Within r²SCAN, Li2AcBS4 (space group I-42m) is found to have an orientationally averaged effective hole mass (harmonic average) of 0.790 m₀.

Ru2Cu3 (space group I4/mmm) was studied in r²SCAN, where its phonon-limited in-plane resistivity ρ_ab at 300 K equals 18.47 μΩ cm, its c-axis electron-phonon resistivity at 300 K equals 80.89 μΩ cm, its electron-phonon coupling constant λ equals 1.009 and its electron mean free path λ (300 K) equals 3.049 nm.

Ca2ScNbO6 (space group Fm-3m) was studied in PBEsol, where its electron effective mass equals 0.56 m₀.

Within HSE06, MgIn2SnAs4 (space group I-42m) (at 2 GPa) is found to have a cell volume per atom of 27.1 Å^3/atom.

Within PBEsol, CaMg2P2O8 (space group P-3) is found to have a cell volume per atom of 13.4 Å^3/atom.

Within r²SCAN, NaNiCl3 (space group R-3) is found to have a theoretical VBM–CBM gap of 2.58 eV.

Within r²SCAN, C15 NbCr2 (space group Fd-3m) (+1.5% biaxial strain in the (001) plane, other dimensions held) is found to have a lowest q = 0 optical phonon frequency ν_opt (minus sign if imaginary) of 186.0 cm^-1.

Within LDA, ScInN2 (space group P2/m) is found to have a cell volume per atom of 11.6 Å^3/atom.